Computed values

[DFT (PBE)] TaVO₅ (Pmn2₁): lattice constant a = 3.756 angstrom, unit cell dimension b = 3.981 angstrom, c-axis lattice parameter = 12.48 angstrom, ρ = 5.551 g cm⁻³, ⟨dNN⟩ = 1.788 angstrom, shortest nearest-neighbor distance = 1.598 angstrom
[DFT (r2SCAN)] Sc₃Ga₂Al₃N₈ (Pm): lattice constant a = 5.790 angstrom, unit cell dimension b = 3.277 angstrom, c-axis lattice parameter = 10.15 angstrom, ρ = 4.027 g cm⁻³, ⟨dNN⟩ = 1.934 angstrom, angle between the a and c axes of the conventional cell = 90.12 deg